r2SCAN+rVV10 run on Ni5Si (Cmmm) finished: shear modulus G = 102 GPa, Young's modulus = 268 GPa
r2SCAN+U+rVV10 run on WLuO4 (P2/c) finished: shear modulus G = 78 GPa, Young's modulus = 204 GPa
DFT (r2SCAN) run on AlNi6Mn (P4/mmm) finished: shear modulus G = 98 GPa, Young's modulus = 250 GPa
DFT (r2SCAN) run on SnRh2Mg (Fm-3m) finished: shear modulus G = 66 GPa, Young's modulus = 175 GPa
DFT (r2SCAN) run on Mn5Ge (Cmmm) finished: shear modulus G = 51 GPa, Young's modulus = 123 GPa
r2SCAN+U run on V2FeAg3O8 (C2/c) finished: shear modulus G = 22 GPa, Young's modulus = 61 GPa
r2SCAN+rVV10 run on chalcopyrite AlCuS2 finished: shear modulus G = 38 GPa, Young's modulus = 100 GPa
DFT (r2SCAN) run on Fe4Pt (R-3m) finished: shear modulus G = 80 GPa, Young's modulus = 210 GPa
DFT (r2SCAN) run on wurtzite-derived Mg2PN3 finished: shear modulus G = 94 GPa, Young's modulus = 237 GPa
DFT (r2SCAN) run on InTi2 (P-3m1) finished: shear modulus G = 54 GPa, Young's modulus = 139 GPa
DFT (r2SCAN) run on ScB3O6 (Ibam) finished: shear modulus G = 74 GPa, Young's modulus = 193 GPa
DFT (r2SCAN) run on gamma AlTi finished: shear modulus G = 77 GPa, Young's modulus = 189 GPa [measured: AlTi (γ, P4/mmm): shear modulus = 70.1 GPa, Young's modulus = 175 GPa]
DFT (r2SCAN) run on K2PbF4 (P21/c) finished: shear modulus G = 10 GPa, Young's modulus = 27 GPa
DFT (r2SCAN) run on antiperovskite AlSc3C (Pm-3m) finished: shear modulus G = 90 GPa, Young's modulus = 211 GPa
r2SCAN+U run on Mo3Fe2AgO12 (P-1) finished: shear modulus G = 26 GPa, Young's modulus = 66 GPa
DFT (r2SCAN) run on ZrYF7 (P21) finished: shear modulus G = 32 GPa, Young's modulus = 79 GPa
r2SCAN+rVV10 run on InP finished: shear modulus G = 34 GPa, Young's modulus = 88 GPa [measured: shear modulus = 33 GPa, Young's modulus = 89 GPa]
r2SCAN+rVV10 run on cubic K2TeCl6 (Fm-3m) finished: shear modulus G = 9 GPa, Young's modulus = 24 GPa
DFT (r2SCAN) run on half-Heusler CoTiSb finished: shear modulus G = 85 GPa, Young's modulus = 215 GPa [measured: Young's modulus = 196 GPa (half-Heusler, polycrystal, PEM)]
DFT (r2SCAN) run on FeB-type LaSi, treated as non-magnetic finished: shear modulus G = 43 GPa, Young's modulus = 107 GPa
r2SCAN+U run on V3SrO9 (C2221) finished: shear modulus G = 11 GPa, Young's modulus = 30 GPa
r2SCAN+rVV10 run on Mg4TeSe3 (R-3m) finished: shear modulus G = 44 GPa, Young's modulus = 106 GPa
DFT (r2SCAN) run on Al2GaFe3 (P4/mmm) finished: shear modulus G = 79 GPa, Young's modulus = 201 GPa
r2SCAN+rVV10 run on Bi2ClF5 (Immm) finished: shear modulus G = 33 GPa, Young's modulus = 88 GPa